Mg$_7$O$_6$(OH)$_2$ (No. 164) by evGW0 => computed energy gap 8.19 eV
potassium hydrosulfide (KHS) (No. 87) by HSE06 => computed energy gap 4.55 eV
CuFe$_2$S$_6$ (No. 14) by HSE06 => computed energy gap 0.00 eV
Y$_3$Ni$_2$PdTl$_3$ (No. 189) by r2SCAN => computed energy gap 0.00 eV